compound  symmetry  case  method  volume [Å³/atom]
TlCu$_3$Se$_2$  C2/m, no. 12  (001) biaxial strain, ε = +3%  r2SCAN+SOC  20
ordered AlSb$_{0.6}$As$_{0.4}$  C2, no. 5  -  HSE06  27